LiAgGa2O4 (space group Pc)
functional: r²SCAN
energy of formation: -1.75 eV/atom

Co2NbAl (space group Cmcm)
functional: r²SCAN
energy of formation: -0.35 eV/atom

Ag4Zn4Pt3O12 (space group R3m)
functional: HSE
energy of formation: -0.70 eV/atom

Hg36O35(O3) (space group C2)
functional: HSE
energy of formation: -0.25 eV/atom

Hf3Sn (space group P6_3/mmc)
functional: GGA-PBEsol
energy of formation: -0.29 eV/atom

NaSr5GeSe5 (space group Amm2)
functional: r²SCAN
energy of formation: -1.96 eV/atom

CsYTe4 (space group P4/nbm)
functional: r2SCAN+rVV10
energy of formation: -1.13 eV/atom

Hf3InB5 (space group P-6m2)
functional: r²SCAN
energy of formation: -0.91 eV/atom

Ag2Ru2O7 (space group C2/c)
functional: r²SCAN
energy of formation: -0.74 eV/atom

LaIr (space group I4_1md)
functional: r²SCAN
energy of formation: -0.44 eV/atom

Sr6Ge5N2 (space group Pmmn)
functional: r²SCAN
energy of formation: -0.78 eV/atom

Ag16Mg7SnGe8Se32 (space group P-4)
functional: HSEsol
energy of formation: -0.51 eV/atom

Mg7MnScGa8Al7O32 (space group P1)
functional: r²SCAN
energy of formation: -2.80 eV/atom

SrCa(O2)(OH)2 (space group P2_1/m)
functional: r²SCAN
energy of formation: -2.02 eV/atom

GeNb2Te4 (space group P2/m)
functional: r2SCAN+rVV10
energy of formation: -0.49 eV/atom

CuAg5Zn4Ga2 (space group Pmm2)
functional: r²SCAN
energy of formation: 0.00 eV/atom

Ta18As5Se4 (space group P4/nmm)
functional: r2SCAN+rVV10
energy of formation: -0.49 eV/atom

yttrium sesquisulfide (Y2S3) (space group R-3c)
functional: r²SCAN
energy of formation: -2.39 eV/atom
lab value: Y2S3 (P21/m): formation enthalpy -1180 kJ/mol (298 K)

VCoGe (space group Pnma)
functional: r²SCAN
energy of formation: -0.28 eV/atom

KCuSi4O9 (space group C2/m)
functional: GGA-PBEsol
energy of formation: -2.49 eV/atom

Cu3Sc2InO6 (space group P6_3/mcm)
functional: r²SCAN
energy of formation: -2.15 eV/atom

Hf3Ge (space group I-4)
functional: r²SCAN
energy of formation: -0.52 eV/atom

NiCo3Te8 (space group P2/m)
functional: r²SCAN
energy of formation: -0.14 eV/atom

Ca2MgPt7P3 (space group I-4m2)
functional: r²SCAN
energy of formation: -1.03 eV/atom

Pt2MnAl (space group P4/mmm)
functional: r²SCAN
energy of formation: -0.92 eV/atom

Li2Nb3Ga7O2 (space group Pmma)
functional: r²SCAN
energy of formation: -0.82 eV/atom

KBa5(BO3)3Te (space group I4/mcm)
functional: HSE
energy of formation: -2.68 eV/atom

Al15Ti8IrO40 (space group P1)
functional: HSE
energy of formation: -3.04 eV/atom

Sb(SO4)F3 (space group P2_13)
functional: r2SCAN+rVV10
energy of formation: -1.79 eV/atom

Co17Ni12 (space group I-43m)
functional: r²SCAN
energy of formation: 0.08 eV/atom

L10 FeNi
functional: r²SCAN
energy of formation: -0.10 eV/atom

LaGdUO6 (space group P-3m1)
functional: r²SCAN
energy of formation: -3.66 eV/atom